* freestanding (110)-oriented tetragonal Hf0.5Zr0.5O2 (P42/nmc) thin film with a thickness of 6 cation layers, indexed using lattice parameters 3.6, 3.6 and 5.2 Å, Hf planes alternating with Zr planes, 1 exchange(s) of type O → 2 F per 26 Å² on each of the two surfaces: r2SCAN+rVV10 (remark: the same calculation in HSE06 missed its lab check; it may have no barrier to the lower form; only metastable; the k-mesh can miss a band edge) ionisation energy (from the bulk band edge, face with the higher vacuum level) 8.62 eV, ionisation energy (from the bulk band edge, face with the lower vacuum level) 8.55 eV
* freestanding ZrO2 membrane with (001) faces and 6 cation layers, derived from the polar oIII polymorph (Pca2_1), P along [001], double-sided H2O adsorption (4 per face) with 1 H⁺ removed at P+ and re-adsorbed at P−, all per 27 Å² cell: one-shot HSE06 on r2SCAN+rVV10 orbitals and geometries (remark: not checked against measurements; some molecules are loosely bound and turn easily; sensitive to the arrangement of H; the k-mesh can miss a band edge) ionisation energy (polarization's positive face) 7.33 eV, ionisation energy (polarization's negative face) 7.56 eV, electron affinity (polarization's positive face) 1.68 eV, electron affinity (polarization's negative face) 1.90 eV, calculated band gap (counting any surface states) 5.7 eV
* freestanding HfO2 membrane with (111) faces and 4 cation layers, derived from the polar oIII polymorph (Pca2_1), polar axis [001], positive face: F⁻ added, negative face: O → F, 1 each per 45 Å²: HSE06 on r2SCAN+rVV10 geometries (remark: this method missed its lab check; the k-mesh can miss a band edge) ionisation energy (from the bulk band edge, polarization's positive face) 8.70 eV, ionisation energy (from the bulk band edge, polarization's negative face) 8.04 eV
* unsupported 6-cation-layer slab model of the brookite TiO2 (001) surface, 2 adsorbed HCl per face per 50 Å² surface unit cell, indices based on a 9.2 × 5.4 × 5.1 Å unit cell: r2SCAN+rVV10 (remark: not checked against measurements; sensitive to the arrangement of H; the k-mesh can miss a band edge) ionisation energy (mean of both faces) 8.16 eV, electron affinity (mean of both faces) 5.41 eV, calculated band gap (counting any surface states) 2.8 eV
* free-standing α-Al2O3(0001) slab (corundum, R-3c) with 8 cation layers, orientation given for a 4.8 × 4.8 × 13.0 Å bulk cell, top and bottom each with 1 × (O exchanged for 2 Cl) per 20 Å²: r2SCAN+rVV10 (remark: not checked against measurements; the k-mesh can miss a band edge) ionisation energy (mean of both faces) 8.83 eV, electron affinity (mean of both faces) 2.85 eV, calculated band gap (counting any surface states) 6.0 eV
* isolated slab of 8 cation layers cleaved from bulk Fm-3m fluorite CeO2 parallel to (110), clean surface: one-shot HSE06 on r2SCAN+rVV10 orbitals and geometries (remark: this method missed its lab check; the k-mesh can miss a band edge) ionisation energy (from the bulk band edge, mean of both faces) 6.04 eV
* free-standing (100) film of 3 cation layers cut from body-centred tetragonal (P42/mnm) GaN, pristine surface, indexed using lattice parameters 5.5, 5.5 and 3.2 Å: HSE06 on r2SCAN+rVV10 geometries (remark: this method missed its lab check; the k-mesh can miss a band edge) ionisation energy (from the bulk band edge, mean of both faces) 6.28 eV